Calculated properties

Pt (Fm-3m), C interstitial at the 60° 1/2⟨110⟩ dislocation, Burgers vector 1/2⟨110⟩, line along ⟨110⟩, glide plane (111), one defect per 8.3 Å of line / PBEsol / bulk value of the shortest C bond length 1.90 angstrom / Lowdin charge of C, bulk -0.58 e